| Compound | Method | Remark | log10 of the desorption rate constant in s⁻¹ at 200 °C | log10 of the desorption rate constant in s⁻¹ at 300 °C | log10 of the desorption rate constant in s⁻¹ at 400 °C |
|---|---|---|---|---|---|
| CH3CH2CH3 adsorbed on the N/Ti termination of TiN(100) | detailed balance with unit sticking on r²SCAN+rVV10//rev-vdW-DF2 | the same calculation in rev-vdW-DF2 missed its lab check on binding energies | 11.3 | 11.9 | 12.3 |
| AlHCl2 adsorbate on Ru(0001) | detailed balance with unit sticking on r²SCAN+rVV10//rev-vdW-DF2 | the same calculation in rev-vdW-DF2 missed its lab check on binding energies | -18.3 | -12.3 | -8.0 |
| POF3 adsorbed on Mo(110) | detailed balance with unit sticking on r²SCAN+rVV10//rev-vdW-DF2 | the same calculation in rev-vdW-DF2 missed its lab check on binding energies | -3.4 | 0.0 | 2.4 |
| Al(C2H5)F2 adsorbed on the Al/Co termination of CoAl(110) | detailed balance with unit sticking on rev-vdW-DF2 | this method missed its lab check on binding energies | -0.1 | 3.0 | 5.2 |